Compound	Case	Theory	Remark	Dissociation energy D_0 [eV]
gas-phase dissociation TeMe(SH)⁺ → TeMe + SH⁺	-	ωB97M-V//ωB97X-D3(BJ)	not checked against measurements	4.60
CH2FCHF2⁺ → H⁺ + CH2FCF2 in the gas phase	parent molecule: 1,1,2-trifluoroethane	ωB97M-V//ωB97X-D3(BJ)	not checked against measurements	6.37